Compound, Space group, Method, Remark, Result
rhombohedral YBi(BO3)2, R-3, HSE06, -, calculated Eg^dir 5.27 eV; calculated SOC-corrected band gap 4.32 eV
triclinic NaLi2Mg6Ga3Te12, P1, HSE06, -, calculated Eg^dir 1.49 eV; calculated SOC-corrected band gap 1.26 eV
triclinic Ag6Al5Si6BO24, P1, HSE06, -, calculated Eg^dir 3.96 eV; calculated SOC-corrected band gap 3.92 eV; density ρ 3.05 g/cc; energy above the convex hull of competing phases 35 meV per atom
orthorhombic Ag4Bi2O5, Pnna, HSE06, -, calculated Eg^dir 3.01 eV; calculated SOC-corrected band gap 2.86 eV; density ρ 8.03 g/cc; energy above the convex hull of competing phases 10 meV per atom
tetragonal NaAlGeO4, I-4, HSE06, -, calculated Eg^dir 6.08 eV; density ρ 3.12 g/cc; energy above the convex hull of competing phases 19 meV per atom
trigonal CaMg2F6, P-31m, HSE06, -, calculated Eg^dir 9.64 eV
rhombohedral Li5Mg2N3, R3m, r2SCAN, -, calculated Eg^dir 0.64 eV
Pm4NiO7, C2/m, HSE06, 4f levels left out, calculated Eg^dir 2.95 eV; calculated SOC-corrected band gap 2.88 eV
orthorhombic SrV3O9, C2221, HSE06, -, calculated Eg^dir 1.57 eV
monoclinic PbB2O4, P21/c, HSE06, -, calculated Eg^dir 4.95 eV; calculated SOC-corrected band gap 4.45 eV
hexagonal Tl2OsO5, P63/m, HSE06, -, calculated Eg^dir 1.55 eV
trigonal NiTcAsO7, P-3, r2SCAN+U+rVV10, -, calculated Eg^dir 3.31 eV; calculated SOC-corrected band gap 3.24 eV